Simulation summary

Crystal & Space group & Functional & Valence-band effective DOS at 300 K [cm^-3] & Valence-band separation E$_{v1}$ − E$_{v2}$ within the VBM spin channel [eV] & Separation of the valence-band edges of the two spin channels [eV] \\
\hline
NpMnMg$_2$O$_8$ & Cmmm, no. 65 & r2SCAN & 1.9e+20 & 0.02 & 0.15 \\